GGA-PBE predicts that the neutral point defect Vac_{Ti} (site 2 of 2) in HfZrTi2N4 (I-4m2, no. 119) (32-atom cell, from the pure elements) (remark: doubtful: it includes the strain energy of another functional's geometry) has a defect formation energy of 2.6 eV.
LAK predicts that the neutral point defect Vac_{Ta} (site 2 of 3) in HfTa2C3 (P2/m, no. 10) (24-atom cell, from the pure elements) (remark: doubtful: it includes the strain energy of another functional's geometry) has a defect formation energy of 4.4 eV.